First-principles data

Crystal & System & Method & Remark & Result \\
\hline
GaN & gallium-site ruthenium (RuGa), charge -1, spin 2, about Cs symmetry, nucleus: Ga with 4 N at 1.91 to 1.96 Å, 3.22 Å from the atom with the most spin, mean of 4 alike & r2SCAN on HSE06 geometries & the ground state is unsure; the isotropic part lacks core polarization; in a test radical the isotropic part was over 25% off the all-electron value & isotropic hyperfine parameter a(⁶⁹Ga) 14.7 MHz; ⁶⁹Ga anisotropic hyperfine parameter b (A∥ = a + 2b) 0.93 MHz \\
adsorbed aluminum cluster of 5 atoms on single-layer MoTe2 & most stable configuration found, no reaction with the surface & rev-vdW-DF2 & the same calculation in r2SCAN+rVV10 missed its lab check & binding energy per atom relative to isolated adatoms (positive = bound) 0.73 eV; energy cost of splitting off one atom as an isolated adatom 0.87 eV; formation energy per metal atom (reference: bulk metal) 1.29 eV; cohesive energy per atom of the adsorbed cluster, including its bonding to the surface, vs. free atoms (positive = bound) 2.06 eV; energy required to break up into separate 3- and 2-atom clusters on the surface 1.92 eV \\